DFT results

HfGeO4 (space group P-421m) by r2SCAN => CBM effective mass 0.47 m0
NaSrAs (space group F-43m) by DD-RSH-CAM => calculated widest DOS gap near the Fermi level E_F 2.352 eV, calculated energy separation between the highest filled and lowest empty states 2.352 eV
Y4Cu2ZnGa (space group R-3m) by r2SCAN => length of lattice vector a 4.979 Å, length of lattice vector c 24.46 Å
SSe5Zr3 (space group P3m1), neutral O interstitial (O_i), supercell of 36 atoms by N12 => calculated energy separation between the highest filled and lowest empty states 0.049 eV